Simulation summary

formula; space group; functional; remark; result
BiNa2H; I4mm, No. 107; PBEsol; -; enthalpy of formation -0.16 eV atom⁻¹
LaY3O6; Cm; r2SCAN; -; "mean La–neighbor distance (7 nearest neighbors) 2.491 Å; mean Y–neighbor distance (7 nearest neighbors) 2.400 Å"
Pb2RbCsF6; Pm, No. 6; HSE06; doubtful; direction-averaged hole mass mh (harmonic mean) 3.359 m_0
Pd3Se2; R32, No. 155; PBEsol; -; "ab-plane ρ × λ 21.62 10⁻¹⁶ Ω m²; ρ0 × λ (∥ c) 21.88 10⁻¹⁶ Ω m²; ν_VRH 0.355; speed of sound (longitudinal, polycrystalline) 4.230 km s⁻¹; transverse wave speed cT in a polycrystalline solid 2.004 km s⁻¹; Debye characteristic temperature from elastic data 254.6 K"